r²SCAN gives YNbFe10 [Pmmm] a V/N of 14 Å^3/atom. r²SCAN gives D03 FeCo3 a V/N of 11 Å^3/atom. r²SCAN predicts that Hf3Ni4Bi2Sb2 (hafnium nickel bismuth antimonide) [I-42m, no. 121] has a V/N of 20 Å^3/atom. r2SCAN+rVV10 predicts that Tl3Pu2ZrTe6 [C2/m] has a V/N of 34 Å^3/atom. r2SCAN+U+rVV10 gives FeSb(PO4)2 [P21/m] a V/N of 12 Å^3/atom. r2SCAN+rVV10 gives Fr2RbCmCl6 [Fm-3m] a V/N of 38 Å^3/atom. r2SCAN+U+rVV10 gives KCu2MoCl8 (potassium copper molybdenum chloride) [P-1, no. 2] a V/N of 25 Å^3/atom. r²SCAN predicts that Ni2PdCu5 [C2/m] has a V/N of 12 Å^3/atom.